First-principles data

compound  symmetry  method  result
CsPaS3  Pm-3m  r²SCAN+rVV10  number of electrons in occupied 5p states per Cs atom 6.0; cesium 5p band centre (filled states only, valence band top at zero) -7.27 eV; number of electrons in occupied 6d states per Pa atom 2.8; number of electrons in occupied 5f states per Pa atom 1.7; protactinium 5f band centre (filled states only, valence band top at zero) -1.53 eV; number of electrons in occupied 3p states per S atom 4.5
CsCe2Br6  P-31m  r²SCAN+U  electron density-of-states effective mass 5.9 mₑ; effective density of states in the conduction band at 300 K 3.6e+20 cm⁻³; splitting between the lowest CB and the next like-spin CB 0.36 eV; energy distance to the bottom of the conduction band of opposite spin 0.71 eV; DOS effective mass m*_DOS (holes) 15 mₑ; valence-band effective DOS at 300 K 1.4e+21 cm⁻³
Li9Fe3O2F14  P-1  r²SCAN+U  number of electrons in occupied 3d states per Fe atom 5.6; iron 3d band centre (filled states only, valence band top at zero) -6.13 eV; number of electrons in occupied 2p states per O atom 5.2; oxygen 2p band centre (filled states only, valence band top at zero) -1.70 eV; number of electrons in occupied 2p states per F atom 5.8; fluorine 2p band centre (filled states only, valence band top at zero) -3.89 eV
LuP3O9  Cc  r²SCAN shifted to the HSE06 gap  refractive index n along [010] at λ = 589 nm 1.57; refractive index n for 589 nm light polarised almost normal to the a–b plane 1.57; refractive index at 589 nm in a direction 7° from the a axis 1.58